{"compound": "CuPt-ordered InGaSb2", "space_group": "R3m", "method": "r2SCAN", "lowest zone-center optical phonon frequency (negative if imaginary) [cm-1]": 43.88}
{"compound": "InGa3Sb4", "space_group": "R3m", "method": "PBE", "lowest zone-center optical phonon frequency (negative if imaginary) [cm-1]": 30.65}
{"compound": "lithium metagermanate", "space_group": "Cmc21", "system": "+0.5% biaxial strain in the (010) plane", "method": "PBE", "E(ε) − E(0) [meV per atom]": 0.238, "mean biaxial stress (tension positive) [GPa]": 0.693}
{"compound": "In3Ga2AlP6", "space_group": "Cm", "method": "PBE+D3", "effective mass of electrons [m0]": 0.19}
{"compound": "1T-hafnium(IV) selenide", "system": "+2.4% shear strain between [11-20] and [0001]", "method": "rev-vdW-DF2", "lowest zone-center optical phonon frequency (negative if imaginary) [cm-1]": 99.69}
{"compound": "Sc5GaN6", "space_group": "C2/m", "method": "PET-OMat-S (machine-learned potential)", "Hill shear modulus [GPa]": 125.9, "Hill-averaged Young's modulus [GPa]": 310.0, "Poisson's ratio (Voigt–Reuss–Hill average)": 0.231, "longitudinal wave velocity of the polycrystalline aggregate [km s⁻¹]": 8.806, "speed of sound (shear waves, polycrystal) [km s⁻¹]": 5.208, "Debye temperature derived from elastic moduli [K]": 765.8}
{"compound": "NdInOS", "space_group": "P4/nmm", "method": "MACE-MPA-0 (machine-learned potential)", "lowest zone-center optical phonon frequency (negative if imaginary) [cm-1]": -96.89}
{"compound": "Co4GePt", "space_group": "P-6m2", "method": "r2SCAN", "remark": "doubtful: it includes the strain energy of another functional's geometry", "formation enthalpy [eV/atom]": 0.07}